First-principles data

| Formula | Case | Functional | Remark | Result |
|---|---|---|---|---|
| non-crystalline In–Ga–Zn oxide with [In]:[Ga]:[Zn] = 4:2:3 | Zn atom (bonded to 5 O; 2.64 Å from the defect) at interstitial H (charge +1; as a hydroxyl; nearest metals Zn at 2.3 Å, In at 2.6 Å, In at 2.6 Å, Zn at 2.6 Å and In at 3.0 Å) | r²SCAN | such values missed their lab check; a learned potential made the glass; the structure isn't a minimum in HSE06; includes a lasting rearrangement of the glass | electric quadrupole interaction constant C_Q(⁶⁷Zn) 24.1 MHz; η_Q 0.32 |
| non-crystalline In-Zn oxide of metal composition In:Zn = 1:3 | Zn atom (bonded to 4 O; 3.13 Å from the defect) at an O vacancy (charge 0; the missing O was bonded to 2 In and 2 Zn; nearest metals In at 1.7 Å, Zn at 2.3 Å, In at 2.5 Å, Zn at 2.6 Å and Zn at 3.1 Å) | r²SCAN | such values missed their lab check; a learned potential made the glass; it may ionize in a larger cell; includes a lasting rearrangement of the glass | electric quadrupole interaction constant C_Q(⁶⁷Zn) 22.5 MHz; η_Q 0.79 |
| a-InGaZnO₄ cooled at a rate of 270 × 10¹² K/s | Zn atom (bonded to 4 O; 3.35 Å from the defect) at an O vacancy holding two H (charge 0; as two H on metals; the missing O was bonded to 2 In and 2 Zn; nearest metals Zn at 1.8 Å, Zn at 2.0 Å, In at 2.2 Å, Ga at 3.4 Å and Ga at 3.5 Å) | LAK on r2SCAN geometries | such values missed their lab check; a learned potential made the glass; includes a lasting rearrangement of the glass | electric quadrupole interaction constant C_Q(⁶⁷Zn) 25.5 MHz |
| non-crystalline In–Ga–Zn oxide with [In]:[Ga]:[Zn] = 1:1:2 | Zn atom (with a share of the trapped electrons; neighbours O at 1.95, 2.01 and 2.03 Å; nearest metal In at 2.53 Å; 1.66 Å from the defect) at an O vacancy (charge 0; the missing O was bonded to 2 In and 2 Zn; nearest metals Zn at 1.7 Å, In at 2.2 Å, In at 2.6 Å, Zn at 3.0 Å and Ga at 3.1 Å) | r²SCAN | such values missed their lab check; a learned potential made the glass; the sign means little, as η is near 1 | electric quadrupole interaction constant C_Q(⁶⁷Zn) 9.4 MHz; η_Q 0.91 |
| non-crystalline In–Ga–Zn oxide with [In]:[Ga]:[Zn] = 2:1:2 | Zn atom (bonded to 4 O; 3.91 Å from the defect) at an O vacancy (charge 0; the missing O was bonded to 2 In and 2 Zn; nearest metals Zn at 1.8 Å, In at 1.9 Å, Zn at 2.2 Å, In at 2.5 Å and In at 2.9 Å) | LAK on r2SCAN geometries | such values missed their lab check; a learned potential made the glass; it may ionize in a larger cell | electric quadrupole interaction constant C_Q(⁶⁷Zn) -25.1 MHz |
| non-crystalline In–Ga–Zn oxide with [In]:[Ga]:[Zn] = 1:3:6 | Zn atom (bonded to 4 O at 1.91 to 2.05 Å) (the lower in coupling of 2 such), defect-free, quenched sample 4 | r2SCAN with semicore states | such values missed their lab check; a learned potential made the glass | electric quadrupole interaction constant C_Q(⁶⁷Zn) 13.7 MHz |
| non-crystalline In-Zn oxide of metal composition In:Zn = 1:2 | Zn atom (bonded to 3 O and 1 H; to 4 O without the defect; 1.76 Å from the defect) at an O vacancy holding one H (charge +1; as H on metal; the missing O was bonded to 1 In and 3 Zn; nearest metals Zn at 1.6 Å, Zn at 2.3 Å, In at 2.3 Å, Zn at 2.9 Å and Zn at 3.6 Å) | LAK on r2SCAN geometries | such values missed their lab check; a learned potential made the glass; includes a lasting rearrangement of the glass | electric quadrupole interaction constant C_Q(⁶⁷Zn) 13.4 MHz |
| non-crystalline In–Ga–Zn oxide with [In]:[Ga]:[Zn] = 3:1:1 | Zn atom (bonded to 4 O at 1.92 to 2.10 Å), defect-free, quenched sample 1 | LAK on r2SCAN geometries | such values missed their lab check; a learned potential made the glass | electric quadrupole interaction constant C_Q(⁶⁷Zn) 29.6 MHz |
| amorphous In-Zn oxide (In:Zn = 1:1) | Zn atom (bonded to 5 O; 3.73 Å from the defect) at an O vacancy (charge +2; the missing O was bonded to 3 In and 1 Zn; nearest metals Zn at 2.1 Å, In at 2.4 Å, In at 2.6 Å, In at 2.7 Å and Zn at 2.8 Å) | LAK on r2SCAN geometries | such values missed their lab check; a learned potential made the glass | electric quadrupole interaction constant C_Q(⁶⁷Zn) 20.8 MHz |
| non-crystalline In–Ga–Zn oxide with [In]:[Ga]:[Zn] = 1:2:1 | Zn atom (bonded to 5 O at 2.01 to 2.30 Å), defect-free, quenched sample 1 | r2SCAN with semicore states | such values missed their lab check; a learned potential made the glass; the sign means little, as η is near 1 | electric quadrupole interaction constant C_Q(⁶⁷Zn) -21.0 MHz |
| non-crystalline In–Ga–Zn oxide with [In]:[Ga]:[Zn] = 1:1:4 | Zn atom (bonded to 4 O; 2.40 Å from the defect) at interstitial H (charge +1; as a hydroxyl; nearest metals Zn at 2.3 Å, Zn at 2.4 Å, Zn at 2.4 Å, In at 2.5 Å and Zn at 2.6 Å) | HSE06 on r2SCAN geometries | such values missed their lab check; a learned potential made the glass; includes a lasting rearrangement of the glass | electric quadrupole interaction constant C_Q(⁶⁷Zn) 21.4 MHz |
| non-crystalline Ga-Zn oxide of metal composition Ga:Zn = 1:5 | Zn atom (bonded to 4 O; 3.13 Å from the defect) at interstitial H (charge -1; as a hydroxyl; nearest metals Zn at 2.3 Å, Zn at 2.4 Å, Ga at 2.5 Å, Zn at 2.5 Å and Zn at 2.6 Å) | HSE06 on r2SCAN geometries | such values missed their lab check; a learned potential made the glass; it may ionize in a larger cell; metals trap two of the electrons, and in HSE06 such forms are almost never as stable as charge +1; includes a lasting rearrangement of the glass | electric quadrupole interaction constant C_Q(⁶⁷Zn) 18.9 MHz |